Calculated properties

1. the reaction Ru(cymene)(chd)* → Ru(cyclo[C(CH(CH2)(CH3))CHCHC(CH3)CHCH])(chd)* + H* on Ru(10-15) precovered with 5.9 NH per nm², 1.69 nm² cell, chd: 1,3-cyclohexadiene, cymene: p-cymene: harmonic transition-state theory on rev-vdW-DF2 (remark: this method missed its lab check on clean surfaces' barriers; the layer rearranges into a higher form than its reference, and a lower one may exist; the search may have missed a lower arrangement of the layer; a lower path, on which other bonds change too, may exist; may be too fast, as any rise to the separated fragments isn't counted) log10 of the unblocked reaction probability per gas-surface encounter at 300 °C (no blocking by the layer) 0.0
2. the reaction MoCp(CO)2(NO)* → Mo(cyclo[CCHCHCHCH])(CO)2(NO)* + H* on Mo(110) precovered with 11.4 O per nm², 1.75 nm² cell: harmonic transition-state theory on RPBE//rev-vdW-DF2 (remark: the layer has a lower arrangement that the search missed; the layer rearranges into a higher form than its reference, and a lower one may exist; may be too fast, as any rise to the separated fragments isn't counted) log10 of the unblocked reaction probability per gas-surface encounter at 300 °C (no blocking by the layer) -17.1
3. H2O2* dissociation to OOH* + H* on PF3/Ir(111) with 2.9 PF3 species/nm², in-plane cell area 1.03 nm²: harmonic transition-state theory on rev-vdW-DF2 (remark: this method missed its lab check on clean surfaces' barriers; any barrier to entering the layer is left out; may be too fast, as any rise to the separated fragments isn't counted; a reactant or product has no intact minimum; further bonds break past the saddle) log10 of the unblocked reaction probability per gas-surface encounter at 300 °C (no blocking by the layer) -1.6
4. reaction Rh(MeCp)(chd)* → Rh(cyclo[CH2CHCHCHCHCH])(MeCp)* + H* on Rh(211) precovered with 1.7 (MeCp) per nm², 1.78 nm² cell, chd: 1,3-cyclohexadiene: harmonic transition-state theory on r²SCAN+rVV10//rev-vdW-DF2 (remark: the same calculation in rev-vdW-DF2 missed its lab check on clean surfaces' barriers; the layer has a lower arrangement that the search missed; the barrier may be too high, as the path starts above the reactants' lowest state; the saddle has no imaginary mode on a rigid slab; DFT didn't follow the whole path; the slab's lower magnetic state isn't used; may be too fast, as any rise to the separated fragments isn't counted) log10 of the unblocked reaction probability per gas-surface encounter at 300 °C (no blocking by the layer) 0.0